DFT results

| Crystal | Space group | System | measured | Functional | Remark | Result |
|---|---|---|---|---|---|---|
| indium(II) telluride | R3m, rhombohedral | - | - | r2SCAN and r2SCAN+rVV10 | - | ordinary refractive index 2.962; refractive index n_c (E ∥ c) 2.853 |
| Ge2ON2 | Cmc21 | - | Ge2ON2 (phase not stated): refractive index = 1.8 (film, GeO2 layer nitrided by long ammonia anneal) | DFT-r2SCAN | - | refractive index for polarisation parallel to the a-axis 1.897; refractive index n_b (E ∥ b) 1.966; refractive index n_c (E ∥ c) 2.010 |
| lanthanum diphosphide | Cc, monoclinic | CB electrons | - | HSE06 + spin-orbit coupling | - | peak thermoelectric power factor per relaxation time at room temperature 3.4 ×10¹⁰ W/(m K² s); peak thermoelectric power factor per relaxation time at 600 K 10 ×10¹⁰ W/(m K² s); peak thermoelectric power factor per relaxation time at 900 K 17 ×10¹⁰ W/(m K² s) |
| cubic perovskite caesium tin chloride | - | mobile holes (h⁺) | - | r2SCAN + spin-orbit coupling | The undoped crystal's own electrons and holes change the coefficient by 10 μV/K or more up to 10¹⁸ per cm³ at 900 K, and the second set's often at heavier doping and lower temperature too. Those values hang on the gap, and on giving electrons and holes the same relaxation time. r2SCAN usually makes a gap too narrow. HSE06 gives these bands a gap of 0.81 eV | S (600 K, doping 1e+18 cm⁻³) 272 uV/K; S (600 K, doping 1e+19 cm⁻³) 115 uV/K |
| GaSiPS | P3m1, trigonal | at 300 kelvin | - | r2SCAN+rVV10 | - | median group velocity of heat-carrying phonons along the direction of highest thermal conductivity 2.7 km/s; median τ of heat-carrying phonons along the κ_max direction 52 ps |
| BaCuTiS3 | Cmcm | - | - | DFT-r2SCAN | without LO-TO splitting | highest-frequency Γ mode without LO–TO splitting 322 cm-1 |
| AgMg₂AlTe₄ | I4̄2m, tetragonal | - | - | r2SCAN and r2SCAN+rVV10 | - | largest component of the Pockels tensor 2.60 pm/V; max. electro-optic FOM (n³r) 38.8 pm/V; largest electro-optic n³r normalised to the permittivity along the field 4.81 pm/V |
| AgMg₂GaTe₄ | I4̄2m, tetragonal | at 300 kelvin | - | r2SCAN+rVV10 | - | frequency below which phonons contribute 50% of κ_L 24 cm-1; frequency below which phonons contribute 90% of κ_L 67 cm-1 |